DFT results

| Compound | Space group | System | Theory | Remark | Result |
|---|---|---|---|---|---|
| non-crystalline In2O3 | - | O atom (bonded to 3 In at 2.04 to 2.13 Å), melt-quench model no. 7, without defects | r2SCAN | such values missed their lab check; a learned potential made the glass | ¹⁷O quadrupole coupling constant (C_Q) 5.15 MHz; ηQ 0.65 |
| gas-phase dissociation CoCp(SMe2)⁺ → Co(SMe2)⁺ + Cp | - | - | ωB97M-V//ωB97X-D3(BJ) | not checked against measurements | D(0 K) 3.42 eV |
| reaction SiF3(SbH2) + H2O → SiF3(OH) + SbH3 in aqueous solution | - | non-ionized species at 1 mol·L⁻¹ in pure water, solvent not modeled explicitly | LC-ωPBE-D3(BJ)/SMD//B3LYP-D4 | checked against only a few measurements | ΔrG(25 °C) -77.2 kJ mol⁻¹ |
| fluorine-passivated wurtzite ZnO(10-10) with 11.9 fluorine atoms per nm² | - | ligand transfer F* + SiF2Cl2 → Cl* + SiF3Cl, which hands Cl to a top Zn atom (originally bonded to 4 F and 1 O), simulation cell with a 1.34 nm² cross-section parallel to the surface | ωB97M-V//r²SCAN+rVV10 | not checked against measurements; the surface is metastable, as it has a lower form | adsorption energy of the reactant in the initial state, negative when bound -0.47 eV; overall reaction energy, separated reactants to separated products -1.07 eV; ΔE_rxn (separated reactants → adsorbed products, before desorption) -1.49 eV; E_des of the gaseous product 0.42 eV |
| baddeleyite (zirconia) | - | La–Nb complex (La_Zr–Nb_Zr), charge 0, atom: O with 1 Nb at 1.94 Å and 2 Zr at 2.15 to 2.21 Å, 1.9 Å from the defect | PBEsol ΔSCF on r²SCAN geometries | such values missed their lab check | ΔEB(O 1s) relative to the same site in the perfect lattice 0.40 eV; O 1s binding energy minus its site-averaged value in the defect-free lattice 0.17 eV |
| Ti(CH3)Cl adsorbed on Si/Ti-terminated C54-TiSi2(131) (axes a < b < c) | - | - | RPBE//rev-vdW-DF2 | the same calculation in rev-vdW-DF2 missed its lab check | ΔEf [Ti(s), CH4(g), HCl(g), H2(g) reference] -2.28 eV |
| surface reaction CH3OH_ads → CH3O_ads + H_ads on Ir(111) with 9.7 × 10¹⁴ cm⁻² of preadsorbed O | - | 1.03 nm² of surface per periodic cell | r²SCAN+rVV10//rev-vdW-DF2 | not checked against measurements; the layer rearranges into a higher form than its reference, and a lower one may exist; the search may have missed a lower arrangement of the layer | energy change of the surface reaction, each species adsorbed on its own 1.02 eV |
| Ti3SiC2 | P63/mmc | Sn migration by the vacancy mechanism, on Si's site, paired with a vacancy of Si | r2SCAN | not checked against measurements | vacancy–solute binding energy, positive for attraction 0.00 eV |
| interstitial H near the interface of SiO2 on the polar faces of 4H-SiC (model 3) | - | 2.4 Å into the amorphous SiO2 from interface 2, the C face, (000-1), of 4H-SiC against SiO2, bonded to 1 O at charge +1, bonded to 1 O at charge -1 | HSE06 | one site in one model; includes a wider rearrangement of the stack; its rebonding leaves an atom further out short of a bond; involves a charge that breaks a bond of the interface's own; the H stays a proton, with its electrons on the stack's own atoms; its depth differs with its charge; this method missed its lab check; includes rebonding | mass-weighted atomic displacement on charge capture or emission, ΔQ (+1/0) 12.4 amu^½ Å |
| SiO2 on Si0.5Ge0.5(001) pseudomorphic to Si | - | Si dangling bond (backed by two Si and one Ge, a model of the Pb1 centre) near the interface, 1.0 Å into the Si0.5Ge0.5 from interface 1, total charge -1, reaction: Si-H + H in a bond of the channel → bare Si + H2 | HSE06 | one path at one site in one model; the bonds that change differ from those named; this method missed its lab check | forward reaction barrier 1.25 eV |
| AlN(10-10), with one NH2 on each top Al and one H on each top N | - | Zr atom (bonded to 4 Cl, and to 2 N of the surface) of intact adsorbed ZrCl4, coverage 1.08 per nm² | r²SCAN on r²SCAN+rVV10 geometries | - | Zr Bader charge (ground state) 2.44 e; final-state Bader charge of Zr, including the core-hole charge 2.36 e; change in adsorbate Bader electron population from the ground state to the core-hole state (overestimates electron transfer) 0.32 |
| one adsorbed Co atom on an Ag(110) substrate | - | - | r²SCAN+rVV10 | - | minimum adatom–Ag distance at the TS of the lowest-barrier hop 2.52 angstrom; elevation above the unadsorbed surface's outermost atom at the activated state of the easiest hop 0.94 angstrom; QTAIM (Bader) charge at the saddle point of the lowest-barrier hop 0.22 e; magnitude of the Hirshfeld atomic spin population N↑ − N↓ of the adatom at the easiest hop's saddle point 2.11 μ_B |
| m-phase HfO2 (P21/c) containing aluminum at 6.25% and niobium at 6.25% of all cations | - | polar-phase (001) in-plane lattice, ε∥ = 0%, this phase in its lowest-energy epitaxial orientation, single quasirandom Hf28Al2Nb2O64 supercell | HSE06 on r²SCAN+rVV10 geometries | not checked against measurements | top of the occupied states relative to that of the polar orthorhombic Pca2_1 film, anion-aligned -0.04 eV; ΔEC relative to the polar Pca21 film (aligned at the anions) -0.06 eV |
| interstitial O near the interface of amorphous Al2O3 on amorphous SiO2 | - | 2.0 Å into the amorphous Al2O3 from interface 1, bonded to 1 Al + 1 O at charge +1, bonded to 3 Al at charge -2 | HSE06 | one site in one model; a metastable level; includes a wider rearrangement of the stack; not converged with the cell's size; its depth differs with its charge; this method missed its lab check; includes rebonding | mass-weighted atomic displacement on charge capture or emission, ΔQ (0/-1) 18.3 amu^½ Å |
| ruthenium monosilicide | Pm-3m, cubic | interstitial Os diffusion | r2SCAN | - | net atomic charge of Os from Bader analysis, lowest-energy state -1.03 e; magnetic moment of Os in the lowest-energy state 0 μ_B; defect-induced volume change upon relaxation, lowest-energy state 28.0 Å^3; nearest osmium-silicon separation in the lowest-energy state 2.55 angstrom; nearest osmium-ruthenium separation in the lowest-energy state 2.93 angstrom |
| O-deficient site (V_O) with added H close to the a-HfO2/a-SiO2 interface | - | 1.5 Å into the a-SiO2 from interface 1 | HSE06 | one site in one model; a metastable level; the defect moves or rebonds away from this site; includes a wider rearrangement of the stack; this method missed its lab check | Et − Ev (0/-1), a-HfO2 3.36 eV |
| Ga vacancy near the interface of an Al2SiO5 layer on a GaN(0001) substrate | - | interface 1 (Al2SiO5 on Ga-polar GaN(0001)), 3.5 Å into the GaN | HISS | one site in one model; the defect moves or rebonds away from this site; includes a wider rearrangement of the stack; an unsure charge correction; the same calculation in HSE06 missed its lab check | trap energy ET − EV for the +4/+3 transition, with respect to the GaN valence band 1.14 eV |
| near-interfacial Ga_i defect in an a-Al2O3/a-InGa3Zn2O8 stack | - | 1.8 Å into amorphous InGa3Zn2O8 from interface 1, bonded to 4 O at charge +3 and to 3 O + 1 Zn at charge +1 | HISS | one site in one model; includes a wider rearrangement of the stack; not converged with the cell's size; an unsure charge correction; its depth differs with its charge; the same calculation in HSE06 missed its lab check | effective correlation energy U_eff at charge state +2 -1.43 eV |
| amorphous InGaZnO4 with a low mass density of 5.24 g cm⁻³ | - | Zn atom (neighbours O at 1.95, 2.03 and 2.09 Å; H at 1.53 Å; nearest metal Zn at 2.96 Å; 1.53 Å from the defect) at an O vacancy with one H 4.2 Å away (charge -1; as H on metal; the missing O was bonded to 2 In and 1 Zn; the metals nearest to the vacant site are In at 1.6 Å, In at 1.8 Å, Zn at 2.2 Å, Zn at 2.6 Å and In at 3.4 Å) | LAK ΔSCF on r²SCAN geometries | not checked against measurements; a learned potential made the glass; metals trap two of the electrons, and in HSE06 such forms are almost never as stable as charge +1; without the cell's charged background, about 0.2 eV higher per unit of positive charge | Zn 2p core-level shift (CLS) from the mean Zn binding energy in the pristine film 0.17 eV |
| H_fcc/Ru(0001) at θ_H = 1 | - | C atom (bonded to 3 H and Al; one of 2 alike) of intact adsorbed AlHMe2, surface coverage 0.99 nm⁻² | r²SCAN+rVV10 | a bond of the surface opens | shortest C–H bond 1.09 angstrom; maximum C–H bond length 1.10 angstrom; r(C-Al) 1.97 angstrom; z coordinate relative to the highest non-hydrogen atom of the slab without adsorbate 3.7 angstrom |
| short-circuited Mo(110)/Hf0.5Zr0.5O2(001)/Mo(110) capacitor with a polar Pca2_1 film | - | 8 cation planes thick, ordered alloy, bcc Mo strained to fit the film, abrupt single-domain model, polarization counted from cubic fluorite, polarized from bottom to top, with one O vacancy between cation planes 7 and 8 from the bottom, on a site that is threefold in the bulk, one per 79 Å², neutral cell, planes counted from the interface that the polarization points away from | r²SCAN+rVV10 | not checked against measurements | average cation Bader charge in cation layer 1 2.44 e; average cation Bader charge in cation layer 2 2.67 e; average cation Bader charge in cation layer 3 2.67 e; average cation Bader charge in cation layer 4 2.67 e; average cation Bader charge in cation layer 5 2.67 e; average cation Bader charge in cation layer 6 2.67 e |
| Ge4SeS3 | P-1, triclinic | In replacing Ge, ordered compound, not a random alloy, Wyckoff site 2i, 3 × S at d_avg = 2.44 Å | r²SCAN+rVV10 | this charge state isn't settled | Bader charge of the In atom in charge state +1 1.19 e |
| wurtzite GaN with Zn on 37.5% of the cation sites and W on 12.5% of the cation sites | - | stress-free, one quasi-random Ga24Zn18W6N48 cell, uniform polarization reversal through the layered hexagonal structure | HSE06 on r²SCAN+rVV10 geometries | a structure has almost no gap, so the k-mesh may be too coarse; an electronic state is unsure | calculated band gap Eg (at the transition state) 0.44 eV |
| zinc-blende GaAs | F-43m | As on Ga's site next to B on Ga's site, in its lowest form at each charge | r2SCAN | - | lowest principal elastic dipole moment at charge +1 and EF = Ev (positive sign: defect expands the lattice) -8.2 eV; second-largest principal value of the elastic dipole tensor Pij at q = +1 with the Fermi level at the valence band edge (positive sign for expansion) -6.9 eV; elastic dipole tensor, max. principal value (q = +1, EF at VBM, > 0 for expansion) -2.1 eV |
| I transfer to the surface (SiH2I2* → SiH2I* + I*) on the Si-terminated NiSi2(111) slab with a preadsorbed Ni layer of 15.6 atoms nm⁻² | - | 1.15 nm² of surface per periodic cell | rev-vdW-DF2 | not checked against measurements; an adsorbed state may be short-lived; it may split as it lands | energy change of the surface reaction, each species adsorbed on its own -0.73 eV |
| C-type yttrium oxide | - | Al–Al complex (Al_Y–Al_Y), charge -1, spin 1/2, on the Y site with 6 O at a mean 2.28 Å and the Y site with 6 O at a mean 2.28 Å, about C1 symmetry, nucleus: Al with 4 O at 1.81 to 1.89 Å, part of the defect, 6.27 Å from the atom with the most spin | HSE06 | the isotropic part lacks core polarization | ²⁷Al isotropic hyperfine coupling constant 0.39 MHz; ²⁷Al dipolar hyperfine coupling b (A∥ = a_iso + 2b) 0.05 MHz |
| Si dangling bond (backed by two Si and one O) with added Cl near the interface of SiO2 on Si0.75Ge0.25(001) strained to Si | - | located in Si0.75Ge0.25, interface 2 at a distance of 0.8 Å | HISS | one site in one model; the site was built around H, so may be tight; a lower structure may be missing; not checked against measurements | energy gain on capture of a free Cl atom (positive if bound) without change of the charge state 0 2.70 eV; binding energy relative to an isolated Cl atom (positive if bound) with the Fermi level at the valence band maximum of Si0.75Ge0.25 2.28 eV; binding energy relative to an isolated Cl atom with the Fermi level at midgap of Si0.75Ge0.25 (positive = bound) 2.70 eV; E_bind(Cl) (isolated-atom reference, exothermic positive, EF = E_CBM of Si0.75Ge0.25) 2.70 eV |
| argutite (germanium dioxide) | - | C replacing O, charge state -1, 1 unpaired electron, free-carrier scattering neglected, defect concentration 1×10²⁰ cm⁻³, directionally averaged | r²SCAN + T-matrix and Boltzmann transport | this method missed its lab check on dopants that give free carriers; the defect's scattering is probably a little low; leaves out scattering by the defect's spin or reorientation | phonon thermal conductivity at 300 K with defect-induced force-constant changes but no mass difference 48.9 W/mK |
| bare GaN(10-10) | - | band of the antisymmetric Si-C stretch of CH3 bonded to Si (mixed with the rock of CH3 bonded to Si; the lower in wavenumber of 2 such; one mode per cell) at the reacting site after the step SiMe3(NMe2) → SiMe3* + NMe2*, cell covering 1.0 square nanometres | PBEsol | not checked against measurements; the product may have lower forms | out-of-plane IR intensity per cell 0.4 km/mol |
| low-density amorphous SiO2 | - | reaction Si-O + NH3 → Si-NH2 + H-O of one molecule with one Si-O bond, site selected as typical, Si–O distance 1.63 Å, first shell of 4 O for the attacked Si and 2 Si for the leaving O, Si–O–Si = 136° | r²SCAN+rVV10 | this method missed its lab check on reaction energies; the glass is a bond-switching model | reaction energy relative to the gas-phase molecule and the pristine glass (negative = exothermic) 0.86 eV |
| reaction of MoCl5(g) with 5/8 Si2H6(g) to give Mo(s), 5/4 SiCl4(g) and 15/8 H2(g) | - | - | ωB97M-V with measured sublimation enthalpies | this method missed its lab check | reaction enthalpy at 298 K -5.26 eV |
| the gas-phase protolysis SiHCl2N(CH3)2 + HCl → SiCl3N(CH3)2 + H2 | - | - | ωB97M-V//ωB97X-D3(BJ) | - | enthalpy change from reactants to products at 298 K -81.9 kJ mol⁻¹; Gibbs free energy of reaction at 100 °C and 1 bar -70.2 kJ mol⁻¹; Gibbs free energy of reaction at 200 °C and 1 bar -67.4 kJ mol⁻¹; Gibbs free energy of reaction at 300 °C and 1 bar -64.8 kJ mol⁻¹; Gibbs free energy of reaction at 400 °C and 1 bar -62.4 kJ mol⁻¹ |